Computed values

Hf1 La4 N5 (I4) by DFT-r2SCAN → cell volume per atom 17 Å³ per atom
Ga1 Hf3 N2(0001) (P6$_{3}$/mmc) by RPBE (remark: on the Hf side of (0001), next to Hf) → RPBE energy barrier for N$_{2}$ dissociation from the molecularly adsorbed state 0.49 eV, dissociative chemisorption energy of N$_{2}$ with fragments on neighbouring sites at the RPBE level -5.87 eV